Calculated properties

| crystal | space group | system | theory | ²⁷Al quadrupolar coupling constant [MHz] | spin density integrated over the atom's Voronoi cell [electrons] |
|---|---|---|---|---|---|
| α-Al2O3 | R-3c, no. 167 | calcium incorporated on the aluminum sublattice next to a hydrogen interstitial defect, charge +1, spin 1/2, about C1 symmetry, nucleus: Al with 6 O at 1.79 to 2.24 Å, 2.24 Å from the atom with the most spin | PBEsol on HSE06 geometries | -7.68 | -0.002 |